First-principles data

RPBE on r²SCAN geometries gives Al on Cu's site at the intrinsic stacking fault on (111) in Cu in No. 225 (remark: not checked against measurements) a segregation energy at the site closest to the fault plane (negative = bound) of -0.047 eV.
scalar-relativistic CCSD(T) predicts that the isolated neutral Mo–Os diatomic system (head-on impact, CM-frame energies, lowest electronic state obtained) (remark: not checked against measurements; lacks spin-orbit coupling, which matters here) has a minimum interatomic separation R_min in a collision at 30 eV of 1.370 Å.
DD-r²SCAN predicts that Mn on the Hf site in monoclinic HfO2 (net magnetization 4 μB (q = -1), 5 μB (q = -2)) (remark: such barriers missed their lab check, and real ones can be far lower) has a classical activation energy for electron capture at charge -1, from the CC diagram of 0.51 eV and a Marcus-theory energy barrier to electron capture, initial charge -1 of 0.59 eV.
HSE06-D3(BJ)//r²SCAN+rVV10 gives the etch reaction CoCl2(s) + TMEDA(g) → CoCl2(TMEDA)(g) (TMEDA = tetramethylethylenediamine) of CoCl2 (bulk) in R-3m (remark: only r2SCAN+rVV10 has a lab check's verdict) an overall reaction energy per removed atom of 0.06 eV.